Compound & Space group & Case & Functional & Remark & γ$_{surf}$ [J m⁻²] \\
\hline
Al1 N1 O2 Zn2 (101) & Cc, No. 9 & - & r²SCAN & - & 1.68 \\
Cu1 Ga1 In1 Li1 Te4 (101) & I$\bar{4}$, No. 82 & - & r²SCAN+rVV10 & - & 0.49 \\
La2 Ru1 (110) & Pnma, No. 62 & - & r²SCAN & - & 0.80 \\
Ba2YGaTe5 & Cmc21 & (061) surface & r²SCAN+rVV10 & perhaps lowered by a distortion & 0.59 \\
Cl6 Na1 Rb2 Y1 (110) & Fm$\bar{3}$m, No. 225 & - & r²SCAN & - & 0.21 \\
Al8 In3 Mn1 Sb12 (1$\bar{3}$2) & P1, No. 1 & - & r²SCAN+rVV10 & - & 0.70 \\
LuTi8Nb8Sb7O48 & P1 & (1-10) surface & r²SCAN & - & 0.83 \\
Na3CuF6 & R-3 & (11-20) surface & r²SCAN+U+rVV10 & - & 0.56 \\
Mg1 Pt3 (211) & Pm$\bar{3}$m, No. 221 & - & GGA-PBEsol & - & 2.02 \\
B2 ScIr & Pm-3m & (211) surface & r²SCAN+rVV10 & - & 2.56 \\
Li3AgZn & P21/m & (301) surface & r²SCAN & - & 0.70 \\
Bi1 Sm1 Te3 (01$\bar{1}$8) & R3m, No. 160 & - & r²SCAN+rVV10 & - & 0.48 \\